SrAl in Cmcm, neutral V<sub>Sr</sub> defect, 32 atoms per supercell by DFT-HSE06 -> density of states within about 0.4 eV of the Fermi energy 0.583 states/eV per atom
YIn3Ir4O14 in R-3m by DFT-HSE06 -> total magnetic moment per atom 0.09 Bohr magnetons per atom
TiPd5Cu2 in I4/mmm, (100) surface, 9.8 Å film by r²SCAN+SOC (remark: doubtful: it includes the strain energy of another functional's geometry) -> E<sub>surf</sub> 1.83 J m-2
SrLaAs<sub>2</sub>O<sub>8</sub> in I-4, Si<sub>As</sub> defect (site 1 of 2), 1/4 substitution by DFT-PBEsol -> density of states within about 0.4 eV of the Fermi energy 0.740 states/eV per atom
6R-tantalum(IV) selenide, Sb<sub>Se</sub> defect (site 2 of 4), 1/16 substitution by DFT (LDA) -> density of states within about 0.4 eV of the Fermi energy 0.588 states/eV per atom
Fe<sub>3</sub>Pt<sub>4</sub>Ni in Pmma, Cu<sub>Fe</sub> defect (site 2 of 3), 1/12 substitution by BLYP -> spin polarization around the Fermi energy -46.55 %, total spin magnetic moment of the cell 41.75 μ_B, maximum local spin moment 3.045 μ_B
WPt2 in Immm, In substituting for W, 1 in 9 by r²SCAN+SOC -> density of states within about 0.4 eV of the Fermi energy 0.505 states/eV per atom
Ta3NbN4O4 in C2 by DFT-r2SCAN -> hole eff. mass (directional harmonic avg.) 0.561 m0, Hill shear modulus 71.60 GPa, Young's modulus (Voigt–Reuss–Hill average) 193.4 GPa, enthalpy of mixing ΔH<sub>mix</sub> from the I41md end members TaNO and NbNO 0.154 meV/atom, isotropic Poisson ratio (VRH) 0.351, longitudinal sound speed in the polycrystalline material 6.259 km/s
Ca5In in P4/mmm, Mg substituting for In, 1 in 4 by mBEEF (remark: doubtful: it includes the strain energy of another functional's geometry) -> ΔE<sub>sub</sub> 0.98 eV
TiS<sub>2</sub>I<sub>2</sub> in C2/m by HSE12s -> computed VBM–CBM gap 1.66 eV
Zr2PtGa2 in P4/mbm, (100) surface, 16.2 Å film by DFT-r2SCAN -> mean nearest-neighbour (NN) spacing 2.629 Å, geometric slab thickness excluding atomic radii 15.35 Å, shortest nearest-neighbor distance 2.497 Å
InHS in P-1, Cl substituting for S, 1 in 8 by DFT (LDA) (remark: doubtful: it includes the strain energy of another functional's geometry) -> ΔE<sub>sub</sub> 0.52 eV
PdAuAg<sub>4</sub> in C2/m by r²SCAN+SOC -> density of states within about 0.2 eV of the Fermi energy 0.256 states/eV per atom
YSc2N in R-3m, (11-20) surface, 4.9 Å film by DFT-r2SCAN -> work function Φ 3.12 eV
Zr<sub>2</sub>TiN (100) in Immm, slab thickness = 9.9 Å by DFT (LDA) -> density of states within about 0.2 eV of the Fermi energy 0.951 states/eV per atom
Cr2Ir in Fd-3m by vdW-DF-cx+U -> density of states within about 0.4 eV of the Fermi energy 0.677 states/eV per atom